Simulation summary

HISS gives V_O near the a-Al2O3/a-SiO2 interface (2.1 Å into the amorphous Al2O3 from interface 2, at a site bonded to 3 Al) (remark: one site in one model; shallow levels aren't counted; includes a wider rearrangement of the stack; a lower structure may be missing) a preferred charge state for a Fermi level at the valence band top of amorphous Al2O3 of 2 e and a thermodynamically stable charge state for E_F at the a-Al2O3 CBM of -2 e.